First-principles data

| crystal | space group | functional | result |
|---|---|---|---|
| sodium nickel indium chloride NaNiInCl6 | #163 | r²SCAN+U | average partial charge on sodium by Bader partitioning 0.90 e; average partial charge on nickel by Bader partitioning 1.19 e; average partial charge on indium by Bader partitioning 1.76 e; average partial charge on chlorine by Bader partitioning -0.64 e |
| monoclinic cerium orthoniobate | - | r²SCAN+U | mean Bader atomic volume of cerium 16.9 Å3; mean Bader atomic volume of niobium 9.9 Å3; mean Bader atomic volume of oxygen 13.8 Å3 |
| CaRu(BO3)2 | #148 | DFT-r2SCAN | volume per atom 10.6 Å3/atom |
| LaIrGa5 | P4/mmm | DFT-r2SCAN | average partial charge on lanthanum by Bader partitioning 1.28 e; average partial charge on iridium by Bader partitioning -1.42 e; average partial charge on gallium by Bader partitioning 0.03 e |